At the r2SCAN level, Li₃BP₂O₈ in No. 2 shows a mean Bader effective charge QB of Li of 0.91 e, a mean Bader effective charge QB of B of 2.46 e, a mean Bader effective charge QB of P of 3.89 e and a mean Bader effective charge QB of O of -1.62 e.

According to r2SCAN, La2Zr3Si4 in P21/c has a mean Bader effective charge QB of La of 1.31 e, a mean Bader effective charge QB of Zr of 1.27 e and a mean Bader effective charge QB of Si of -1.60 e.

According to r2SCAN+rVV10, ordered Sn₁.₅Ge₀.₅S₃ in No. 11 has a mean Bader effective charge QB of Sn of 1.46 e, a mean Bader effective charge QB of Ge of 0.89 e and a mean Bader effective charge QB of S of -0.88 e.

According to r2SCAN, CaLa2Al in P4/mmm has a mean Bader effective charge QB of Ca of 0.64 e, a mean Bader effective charge QB of La of 0.39 e and a mean Bader effective charge QB of Al of -1.42 e.

At the r2SCAN level, Ca₂InO₃F in No. 129 shows a mean Bader effective charge QB of Ca of 1.61 e, a mean Bader effective charge QB of In of 1.94 e, a mean Bader effective charge QB of O of -1.43 e and a mean Bader effective charge QB of F of -0.87 e.

According to r2SCAN+rVV10, titanium(IV) selenide (TiSe₂) in No. 165 has a mean Bader effective charge QB of Ti of 1.71 e and a mean Bader effective charge QB of Se of -0.85 e.

According to r2SCAN, Cu₁₁Al₉ in No. 12 has a mean Bader effective charge QB of Cu of -1.23 e and a mean Bader effective charge QB of Al of 1.50 e.

According to r2SCAN, Co5RhPt2 in I4mm has a mean Bader effective charge QB of Co of 0.39 e, a mean Bader effective charge QB of Rh of -0.29 e and a mean Bader effective charge QB of Pt of -0.82 e.

According to r2SCAN+rVV10, C₁₀H₁₄Cl₂N₈O₃ in No. 2 has a mean Bader effective charge QB of C of 1.10 e, a mean Bader effective charge QB of H of 0.26 e, a mean Bader effective charge QB of O of -1.24 e, a mean Bader effective charge QB of N of -1.33 e and a mean Bader effective charge QB of Cl of -0.18 e.

At the r2SCAN level, TiTaRh in Cmcm shows a mean Bader effective charge QB of Ti of 1.35 e, a mean Bader effective charge QB of Ta of 0.19 e and a mean Bader effective charge QB of Rh of -1.54 e.

According to r2SCAN, ordered Sr₀.₇₅Ca₀.₂₅Au in No. 229 has a mean Bader effective charge QB of Sr of 1.35 e, a mean Bader effective charge QB of Ca of 1.40 e and a mean Bader effective charge QB of Au of -1.36 e.

At the r2SCAN level, MnNi₅Zn₂ in No. 139 shows a mean Bader effective charge QB of Mn of 0.69 e, a mean Bader effective charge QB of Ni of -0.22 e and a mean Bader effective charge QB of Zn of 0.20 e.